Simulation summary

r²SCAN gives Ba<sub>3</sub>Ga<sub>2</sub>N<sub>4</sub> in Pnna an electronic dielectric constant of 6.36, a lowest zone-center optical phonon frequency of 27 cm⁻¹, a highest Γ-point phonon frequency including LO–TO splitting of 611 cm⁻¹ and a mean polar phonon frequency of 55 cm⁻¹.

r²SCAN gives KBeBO<sub>3</sub> in Cc an electronic dielectric constant of 2.30.

r²SCAN predicts that Tl<sub>3</sub>SbS<sub>4</sub> in I-43m has an electronic dielectric constant of 6.83.

r²SCAN gives Cu4TiSe4 in P-43m an electronic dielectric constant of 9.61, a lowest zone-center optical phonon frequency of 70 cm⁻¹, a highest Γ-point phonon frequency including LO–TO splitting of 339 cm⁻¹ and a dielectric factor 1/ε∞ − 1/ε0 in the Fröhlich coupling of 0.0098.

r²SCAN gives c-sodium thiophosphate an electronic dielectric constant of 3.99.

r²SCAN predicts that KNa2GaO3 in Pnma has an electronic dielectric constant of 2.82, a lowest zone-center optical phonon frequency of 47 cm⁻¹, a highest Γ-point phonon frequency including LO–TO splitting of 761 cm⁻¹, a wavenumber of the lowest infrared-active vibration of 53 cm⁻¹ and a static birefringence of 1.85.

r²SCAN predicts that α-NaOH in Cmcm has an electronic dielectric constant of 2.25.

r²SCAN gives HgCdGeTe<sub>4</sub> in I-4 an electronic dielectric constant of 11.25.

r²SCAN gives Ho9Ti6TaO28 in P1 an electronic dielectric constant of 4.90, a lowest zone-center optical phonon frequency of 39 cm⁻¹, a highest Γ-point phonon frequency including LO–TO splitting of 859 cm⁻¹ and a mean polar phonon frequency of 96 cm⁻¹.

r²SCAN gives 2H-MoTe2 in P63/mmc an electronic dielectric constant of 14.46, a lowest optical phonon frequency of 17 cm⁻¹, a highest Γ-point phonon frequency including LO–TO splitting of 291 cm⁻¹, a maximum principal refractive index n<sub>max</sub> of 4.26 and a maximum principal-axis Born charge Z* for Mo of -1.13 e. In experiments on it, the electronic permittivity is 20.3 (2H, in the basal plane, infrared reflectivity).

r²SCAN predicts that Ra<sub>2</sub>ZrSe<sub>4</sub> in Pbam has an electronic dielectric constant of 6.41.

r²SCAN gives SbBO<sub>3</sub> in P2<sub>1</sub>/c an electronic dielectric constant of 3.49, a lowest zone-center optical phonon frequency of 42 cm⁻¹, a highest Γ-point phonon frequency including LO–TO splitting of 1472 cm⁻¹ and a mean polar phonon frequency of 82 cm⁻¹.